PdIn (Pm-3m) was studied in CHGNet 0.3.0 (machine-learned potential), where its energy relative to the P213 structure equals 23.84 meV/atom.